When a substitutional Mn impurity at the Ag site (MnAg) in K2AgAs (potassium silver arsenide) (Cmcm) (doped with 25% manganese) is calculated with optB88-vdW, the total spin magnetic moment of the cell is 4 μ_B and the largest on-site spin moment is 3.947 μ_B.

We ran AM05 on a substitutional W impurity at the Ti site (WTi) in ilmenite nickel(II) titanate (R-3) (1-in-8 replacement) (remark: not the ground state) and found that its total spin magnetic moment of the cell is 14 μ_B and its largest on-site spin moment is 1.467 μ_B.

We ran LDA on a substitutional Se impurity at the I site (SeI) (5-fold site) in potassium hexaiodoplatinate(IV) (P4/mnc) (1-in-24 replacement) and found that its total spin magnetic moment of the cell is 1 μ_B and its largest on-site spin moment is 0.638 μ_B.

We ran TASK on a neutral missing P atom (VP) in Y3PO3 (P-1) (28 atoms per supercell) and found that its total spin magnetic moment of the cell is 1 μ_B and its largest on-site spin moment is 0.185 μ_B.

We ran WC on a substitutional Ta impurity at the Ti site (TaTi) in Sr2HfTiO6 (strontium hafnium titanium oxide) (C2/m) (1-in-4 replacement) (remark: doubtful) and found that its total spin magnetic moment of the cell is 0.003 μ_B and its largest on-site spin moment is 0.001 μ_B.

When Mo substituting for Sn in SnS2 (Fd-3m) (1 in 16) is calculated with PBEsol+SOC, the total spin magnetic moment of the cell is 1.998 μ_B, the largest on-site spin moment is 1.363 μ_B and the maximum absolute site-resolved orbital moment m_orb is 0.029 μ_B.

When a neutral missing Br atom (VBr) (site 1 of 2) in Sc7NiBr12 (scandium nickel bromide) (R-3) (40 atoms per supercell) is calculated with r2SCAN+rVV10, the total spin magnetic moment of the cell is 2.996 μ_B and the largest on-site spin moment is 0.670 μ_B.

We ran GGA-PBEsol on a neutral missing In atom (VIn) (next to 4 As) in In4NAs3 (P-4m2) (32 atoms per supercell) (remark: doubtful) and found that its total spin magnetic moment of the cell is 0.141 μ_B and its largest on-site spin moment is 0.013 μ_B.

We ran mBEEF on a substitutional O impurity at the N site (ON) in pyrite-type GeN2 (1-in-16 replacement) and found that its total spin magnetic moment of the cell is 1 μ_B and its largest on-site spin moment is 0.569 μ_B.

When a neutral missing Si atom (VSi) in K2Mg2Si2O7 (P-31m) (39 atoms per supercell) is calculated with r2SCAN+D3(BJ), the total spin magnetic moment of the cell is 4 μ_B and the largest on-site spin moment is 0.902 μ_B.

When Pb substituting for Fe in K2TlFeO4 (I-4) (1 in 4) is calculated with TASK (remark: not the ground state), the total spin magnetic moment of the cell is 16 μ_B and the largest on-site spin moment is 4.031 μ_B.

When F substituting for O (site 4 of 5) in BaSrTa2O7 (Immm) (1 in 28) is calculated with GGA-PBEsol (remark: doubtful: the cell isn't fully relaxed), the total spin magnetic moment of the cell is 0.556 μ_B and the largest on-site spin moment is 0.058 μ_B.